{"formula": "a-Si3N4 surface at coverages of 4.3 nm⁻² for NH2 and 4.3 nm⁻² for NH", "case": "etch step (*N)3Si(NH2) + H2O(g) → (*N)3Si(OH) + NH3(g) (H2O replacing NH2), initial d(Si-N) = 1.73, 1.73, 1.79, 1.79 Å at the reacting Si, 1.73 Å bond broken, cell area 1.16 nm²", "xc": "r2SCAN+rVV10", "remark": "not checked against measurements; its edge-sharing tetrahedra may be unusually reactive; one patch of a glass that a learned potential made; one site of one small amorphous model; the surface is metastable, as it has a lower form", "reaction energy (from the separated reactants to the separated products) [eV]": -0.56, "reaction energy (from the separated reactants to the adsorbed products, before desorption) [eV]": -0.90, "desorption energy of the gaseous product [eV]": 0.34}
{"formula": "thermal ALD of Mo on Mo(110) from Mo(PhEt)2, then NH3, then H2", "case": "doses: 10 Pa for 2 s then 100 Pa for 10 s then 100 Pa for 10 s, with 5 s purges, PhEt: ethylbenzene", "xc": "a mean-field microkinetic model on optB88-vdW//rev-vdW-DF2 (worse than guessing on published processes)", "remark": "this model missed its lab check; the model has no sink for the precursor's carbon, so any that stays limits growth; no growth of Mo, with solid MoN favoured; that may be false, as this functional puts deposition too far uphill", "net Mo growth per cycle (100 °C) [atoms/nm²]": 0.00}
{"formula": "amorphous TiO2 with 4.1×10¹⁴ OH/cm²", "case": "reaction butanal → butanal* (bound by its C and its O), simulation cell cross-section 1.46 nm²", "xc": "r2SCAN+rVV10", "remark": "one patch of a glass that a learned potential made", "C-O distance at the transition state (a bond that the reaction forms) [Å]": 1.80, "O-Ti distance at the transition state (a bond that the reaction forms) [Å]": 1.97, "lower bound on the transition state's imaginary frequency [cm-1]": 178}
{"formula": "indium(III) phosphide", "case": "Co-for-In substitution (CoIn), charge state -1, 3 unpaired electrons, free-carrier scattering neglected, defect concentration 1 × 10²⁰ cm⁻³", "xc": "r2SCAN + T-matrix and Boltzmann transport", "remark": "this method missed its lab check on dopants that give free carriers; the defect's scattering is probably a little low; leaves out scattering by the defect's spin or reorientation", "reduction of the lattice thermal conductivity at 300 K [%]": 44, "added thermal resistivity at 300 K [m K/kW]": 12}
{"formula": "the gas-phase dissociation RuCl(OH) → RuCl + OH", "xc": "PBE0-D3(BJ)//ωB97X-D3(BJ)", "remark": "not checked against measurements", "bond dissociation energy at 0 K [eV]": 3.74}
{"formula": "a-Ga-Zn-O (Ga:Zn = 1:5) containing an H_i defect", "case": "E_F at CBM, ½H2 as reference state, 150-atom structure no. 2", "xc": "DFT-r2SCAN", "remark": "a learned potential made the glass; the activation energy is too high, to judge by measurements", "lowest formation energy plus long-range migration barrier (charge +1) [eV]": 0.21}
{"formula": "Mo5Si3", "sg": "I4/mcm", "case": "off-center C on Mo's site, the 16k Mo site", "xc": "RPBE", "remark": "not checked against measurements", "formation energy relative to that of C's most stable site (extreme Mo-rich limit, where a native defect costs no energy) [eV]": 2.34, "formation energy relative to that of C's most stable site (extreme Si-rich limit, where a native defect costs no energy) [eV]": 0.68, "formation energy relative to that of C's most stable site (chemical potentials midway between their two extremes) [eV]": 1.15}
{"formula": "CoSi2", "sg": "Fm-3m", "case": "fluorite-type structure, in shear on (001) along [100], other stresses relaxed", "xc": "DFT-PBEsol", "remark": "past the first instability in r2SCAN", "true shear stress (at 31.5% shear strain) [GPa]": 9.53}